Computed values

[binary-encounter-Bethe (BEB) theory on G0W0 levels//ωB97X-D3(BJ)] gaseous GaF(OH)2, name: fluorodihydroxogallium (remark: not checked against measurements): total electron-impact ionization cross section at 15 eV = 0.399 Å², total electron-impact ionization cross section at 20 eV = 1.78 Å², total electron-impact ionization cross section at 30 eV = 4.06 Å², total electron-impact ionization cross section at 50 eV = 6.53 Å², total electron-impact ionization cross section at 70 eV = 7.50 Å², total electron-impact ionization cross section at 100 eV = 7.87 Å²